First-principles data

We ran rev-vdW-DF2 on the band of the umbrella of CH3 bonded to N (mixed with the antisymmetric deformation of CH3 bonded to N; 2 modes per cell) at the reacting site after the step SiMe3(NMe2) → SiMe3* + NMe2* on α-quartz SiO2(0001), bare and siloxane-reconstructed (cell covering 1.4 square nanometres) (remark: not checked against measurements; the product may have lower forms) and found that its out-of-plane IR intensity per cell is 0.6 km/mol.